First-principles data

crystal & space group & theory & B0 [GPa] \\
\hline
Cd2 Cl2 Te1 & P-3m1 & rev-vdW-DF2 & 29 \\
Cu3 S1 Se1 Tl2 & R3m & DFT-r2SCAN & 32 \\
Cu2 Ta1 V3 & P-1 & PET-OMAD-S (machine-learned potential) & 169 \\
Pb3CdS4 & R-3m & DFT-PBEsol & 65 \\